DFT results

- monoclinic CdZn2Te3 (Cc), Hg_Cd defect, substituted fraction x = 1/6: M08-HX calculated widest gap near the Fermi level 4.480 eV, calculated gap between filled and empty levels 4.480 eV
- cubic Cs2CeI6 (Fm-3m): PBEsol lattice constant a 11.74 Å, density 4.788 g/cm³, mean distance to the nearest neighbour 3.247 Å, shortest distance between two atoms 2.988 Å
- trigonal Cr3HfTi2N6 (P3m1), V_Cr[0] defect (site 1 of 3), 48-atom host supercell: M06-SX net spin moment of the cell 27.57 μB, largest spin moment on one atom 2.872 μB
- tetragonal TaAu4 (I4/mmm): HSE06 calculated band gap 0.00 eV
- MgScCu2Ga2 (P-3m1), (11-20) surface, 4.2 Å film: r2SCAN density of states within about 0.2 eV of the Fermi level 0.590 states/eV per atom
- hexagonal BaIr2In9 (P6/mmm): mBEEF density of states within about 0.4 eV of the Fermi level 0.225 states/eV per atom
- Al7GeC4O4 (C2/m), far pair: PBEsol (remark: doubtful) interaction energy of the pair (negative for attraction) -0.824 eV
- rhombohedral Ti3Mn3Cr2 (R-3m): mTASK density of states within about 0.4 eV of the Fermi level 0.875 states/eV per atom
- orthorhombic ordered InP0.75As0.125Sb0.125 (Amm2), Sb_In[0] defect (next to 1 As, 2 P and 1 Sb), relative to the pure elements, supercell of 32 atoms: PBEsol formation energy 1.79 eV
- triclinic SrCaPdNiAs4 (P1): LAK (remark: doubtful: it includes the strain energy of another functional's geometry) energy of mixing from Sr2PdNiAs4 and Ca2PdNiAs4 in the Amm2 structure 4.749 meV/atom
- RbInTe (P21/m): BEEF-vdW calculated band gap 0.00 eV
- LaAuGe (P-6m2): HSE06 calculated band gap 0.00 eV
- FePd3 (C2/m), Ag substituting for Pd (site 3 of 3), 1 in 24: HSE06 (remark: doubtful: it includes the strain energy of another functional's geometry) substitution energy 0.46 eV
- MoN (P63/mmc), O substituting for N, 6.25% O: LDA density of states within about 0.4 eV of the Fermi level 0.475 states/eV per atom
- hexagonal ordered LaNiAs0.5P0.5 (P-6m2): PBEsol formation energy -1.15 eV per atom
- monoclinic ordered Zr1.25Ti0.75CdAu (Pm): PBEsol density of states within about 0.4 eV of the Fermi level 0.721 states/eV per atom, energy of mixing from Ti2CdAu and Zr2CdAu in the P21/m structure 8.520 meV/atom